Simulation summary

With HISS, we obtain for a Ge dangling bond (backed by two Ge and one O) with added O near the interface of GeO2 on Ge(001) (0.8 Å into the Ge from interface 1) (remark: one site in one model; shallow levels aren't counted; a lower structure may be missing; the passivant also bonds to other atoms; includes a wider rearrangement of the stack; its depth differs with its charge) a stable charge with the Fermi level at the VBM of Ge of 1 e and a stable charge with the Fermi level at the CBM of Ge of -1 e.